Calculated properties

compound; case; method; remark; result
HCO adsorbed on Rh(111) precovered with 1.3 hfac per nm²; 1.57 nm² cell, hfac: hexafluoroacetylacetonate; optB88-vdW//rev-vdW-DF2; the same calculation in rev-vdW-DF2 missed its lab check on clean surfaces; formation energy taking CH4(g), H2O(g) and H2(g) as reference states 1.12 eV
O interstitial near SiO2 on polar-face 4H-SiC; 0.6 Å into the amorphous SiO2 from interface 2, the C face, (000-1), of 4H-SiC against SiO2, bonded to 1 C + 2 Si at charge +2, bonded to 2 Si at charge -2, Fermi level at the VBM of 4H-SiC, against O2 molecules; DFT-HSE06; "one site in one model; its depth differs with its charge; not checked against measurements"; formation energy (q = +2) -1.84 eV